Calculated properties

formula, space group, case, functional, result
Ba2Rh2Sn2N, C2/m, -, r²SCAN, nearest neighbours (Rh–N) 1.86 Å; nearest neighbours (Rh–Sn) 2.64 Å; nearest neighbours (Ba–N) 2.97 Å
Cs3EuF6, R-3m, -, HSE, computed least direct gap 5.22 eV
InIr2La6, C2/m, -, r²SCAN, unscreened plasma energy of free electrons 2.59 eV; least unscreened plasma energy over polarisations 2.28 eV; lowest plasmon 10.98 eV; plasmonic quality −ε1/ε2 at 633 nm 0.18; sunlight absorbed by an opaque piece 40 %; daylight through a 10 nm film 25 %
Cu2Te4W, I-42m, -, r²SCAN+rVV10, nearest neighbours (Cu–Te) 2.56 Å; nearest neighbours (W–Te) 2.57 Å
Nb3CTe3, P21/m, -, r²SCAN, plasma frequency 2.47 eV; rms Fermi velocity 3.78 ×10⁵ m/s; resistivity times mean free path 32.1 ×10⁻¹⁶ Ω m²; lowest plasma frequency 1.68 eV; highest plasma frequency 3.26 eV; resistivity times mean free path along best axis 19.6 ×10⁻¹⁶ Ω m²
I4NaY, P2/m, -, HSE, computed least direct gap 3.24 eV; computed band gap with spin-orbit coupling 2.89 eV; computed least direct gap with spin-orbit coupling 2.89 eV
F11OV4, C2, -, HSE, sizes of the largest moments within atomic spheres (V) 1.55 μB; sizes of the largest moments within atomic spheres (O) 0.27 μB
Y4Ru3Rh, Pmmm, 99Ru Mössbauer spectrum, r²SCAN, mean isomer shift against Ru metal -0.21 mm/s
BaGaZn, C2/m, -, r²SCAN, volume 27.2 Å³/atom
LaNiPuO6, P-31c, -, r²SCAN+U, energy above hull 43 meV/atom; density 6.99 g/cm³; formation energy with spin-orbit coupling -2.684 eV/atom
Li2NbO3, Immm, -, r²SCAN, formation energy -2.54 eV/atom
Hg3MoSe2F6, P-1, -, r²SCAN+U, formation energy -1.73 eV/atom
AgY2, Pnma, -, r²SCAN, absorption of a small sphere in water (400 to 700 nm) 22 μm²/μm³; absorption of a small sphere in water (700 to 1350 nm) 5.9 μm²/μm³
Li2Pd3B, P4332, -, r²SCAN, states at the Fermi level per eV per atom of its element (Pd 4d) 0.24; states at the Fermi level per eV per atom of its element (B 2p) 0.69
C3H8NO6PZn, P21/c, -, r²SCAN+rVV10, nearest neighbours (H–O) 0.99 Å; nearest neighbours (N–H) 1.03 Å; nearest neighbours (H–C) 1.09 Å; nearest neighbours (C–O) 1.24 Å; nearest neighbours (P–O) 1.52 Å; nearest neighbours (Zn–O) 1.92 Å
Ni3Si2Y, P6_3/mmc, -, r²SCAN, states at the Fermi level 0.58 per eV per atom